Formula & Space group & Case & measured & Functional & Calculated energy gap [eV] \\
\hline
V7Sn & I4/mmm & (1 0 0) facet, slab thickness = 6.4 Å & - & LDA & 0.00 \\
CdGeTeO6 & P312 & (11-20) facet, slab thickness = 7.6 Å & - & HISS & 3.20 \\
PtAu4Ag4 & I4/mmm & - & - & HSEsol & 0.00 \\
FeIr2Pd & R-3m & (11-20) surface, 4.0 Å film & - & PBEsol+DMFT & 0.00 \\
HfMoSb4 & Cm & (0 1 0) facet, slab thickness = 9.0 Å & - & HSE06 & 0.00 \\
Pb5S3Se2 & I4/mmm & (1 1 0) facet, slab thickness = 9.0 Å & - & HSE06 & 1.39 \\
MgCdZn2O4 & I-4m2 & (100) surface, 8.8 Å film & - & HSE06 & 2.07 \\
HfZr2 & P6/mmm & (10-11) facet, slab thickness = 10.0 Å & bulk HfZr2 (phase not stated): band gap 0 eV (a metal, no gap) & HSE12s+SOC & 0.00 \\
VO & R-3m & (11-20) facet, slab thickness = 6.6 Å & - & r2SCAN & 0.00 \\
Ca2MgPt2 & Immm & (1 0 0) facet, slab thickness = 6.4 Å & - & HSE06 & 0.00 \\
V8Pt & I4/mmm & (101) surface, 11.4 Å film & - & HSE06 & 0.00 \\
Tl2HgSnTe4 & I-42m & - & - & HISS+SOC & 0.82 \\
RbZnInAs2 & C2/m & (100) surface, 6.7 Å film & - & HISS & 1.13 \\
MgZnO2 & Pmma & (1 0 0) facet, slab thickness = 14.8 Å & Mg0.5Zn0.5O (alloy): band gap 4.5 eV (film) & r2SCAN & 3.01 \\
rutile GeO2 & - & (1 0 0) facet, slab thickness = 11.1 Å & bulk GeO2 (rutile, P42/mnm): band gap 4.68 eV & r2SCAN & 2.79 \\
Li2TeCl6 & P-31m & freestanding sheet, 3 ML & - & HSE06+D3 & 3.66 \\
TeSeO4 & Ima2 & - & - & DSH & 4.96 \\
Ta3Nb2VC6 & C2/m & - & - & r2SCAN+SOC & 0.00 \\
Hf3CoGa3 & C2/m & - & - & HSE06 & 0.00 \\
NbMn2 & P6_3/mmc & (10-10) facet, slab thickness = 12.4 Å & - & r2SCAN & 0.00 \\
SrAu2SiSe4 & I222 & (1 0 0) facet, slab thickness = 13.1 Å & - & HISS & 2.91 \\
ScZrP2 & P4/mmm & (1 1 0) facet, slab thickness = 5.2 Å & - & LDA+SOC & 0.00 \\
TaCo3 & I4/mmm & (100) surface, 7.2 Å film & - & HSE12s & 0.00 \\
Zr4CuAs & P4/mcc & (1 0 1) facet, slab thickness = 6.2 Å & - & HSE12 & 0.00 \\